Simulation summary

AlRh (Pm-3m, no. 221), suspended (100)-oriented film, 0.45 nm in thickness,, 3-atomic-layer slab with two Al-terminated surfaces by r2SCAN (remark: not checked against measurements; the relaxation wasn't fully converged; magnetic here, unlike the bulk, perhaps spuriously) => formation energy per atom relative to the bulk compound at 0 K (chemical potential of excess atoms taken from aluminum metal) 0.592 eV per atom, excess energy normalised by nominal surface area (T = 0 K, extra atoms referred to aluminum metal) 1.60 J/m^2